Crystal & Functional & Remark & Ir-C bond length in the transition state (breaking bond) [Å] & Q$_{ads}$^TS (Bader, net) [e] & ΔZPE‡ (forward) [eV] \\
\hline
*Ir(CH$_2$CHCH) → *Ir + *CH$_2$CHCH on Ir(111) & rev-vdW-DF2 & the saddle has no imaginary mode on a rigid slab & 2.78 & -0.34 & -0.03 \\